TlBa2NbO6 (R-3); DFT-HSE06; computed smallest direct gap 3.97 eV; theoretical density 7.50 g/cm³; E_hull (compound itself excluded from the hull) -26 meV/atom